{"formula": "N on O's site in amorphous Ga-Zn oxide (Ga:Zn = 1:5)", "case": "at an O site originally bonded to Zn at 1.82 Å, Zn at 2.05 Å, Zn at 2.12 Å, Zn at 2.18 Å", "xc": "HSE06 (relaxed in HSE06)", "remark": "a learned potential made the glass; not checked against measurements, and a related check on crystals missed; one site in one model", "reaction energy for filling the oxygen vacancy with ½N₂ (charge state 0 → -1, Fermi level at the CBM, negative if favorable) [eV]": 0.29, "reaction energy for filling the oxygen vacancy with ½N₂ (charge state +2 → -1, Fermi level at the CBM, negative if favorable) [eV]": -0.24}
{"formula": "(100) germanium with a 2×1 dimer reconstruction and every dimer atom singly H-terminated", "case": "etch step (*Ge)2(*GeH)GeH + H2O(g) + NH3(g) → (*Ge)2(*GeH)Ge(OH) + H2(g) + NH3(g) (H2O replacing H, with NH3 as the proton's relay), 1.28 nm² cell", "xc": "r2SCAN+rVV10", "ZPE correction to the activation energy from the adsorbed state [eV]": -0.06, "ZPE correction to the transition-state energy relative to the separated reactants [eV]": 0.06, "zero-point energy correction to the co-adsorption energy of the two reactant molecules [eV]": 0.12, "zero-point energy correction to the reaction energy from separated reactants to separated products [eV]": -0.15}
{"formula": "Ni(CH₂CCH₂)* dissociation to Ni* + CH₂CCH₂* over Si-terminated NiSi₂(111)", "xc": "RPBE//rev-vdW-DF2", "remark": "this method puts whole depositions too far uphill", "energy change of the surface reaction, each species adsorbed on its own [eV]": -0.29}
{"formula": "zinc-blende indium monophosphide", "case": "C-on-P substitution", "xc": "r2SCAN+rVV10", "Bader charge on C for defect charge state q = -1 [e]": -1.37}